Calculated properties

| formula | system | method | remark | ¹⁷O quadrupole coupling constant (C_Q) [MHz] |
|---|---|---|---|---|
| amorphous InGaZnO4 | O atom (bonded to 2 Ga and 1 Zn; 3.50 Å from the defect) at an O vacancy holding one H (charge +1; as H on metal; the missing O was bonded to 2 In, 1 Ga and 1 Zn; nearest metals Ga at 1.7 Å, In at 2.4 Å, Zn at 2.6 Å, In at 2.8 Å and Zn at 3.2 Å) | HSE06 on r2SCAN geometries | such values missed their lab check; a learned potential made the glass | 5.41 |
| In-Ga-Zn oxide (amorphous, 1:3:2 metal atomic ratio) | O atom (bonded to 1 In, 1 Ga and 1 Zn at 1.91 to 2.02 Å), defect-free, quenched sample 1 | r2SCAN with semicore states | such values missed their lab check; a learned potential made the glass | 5.14 |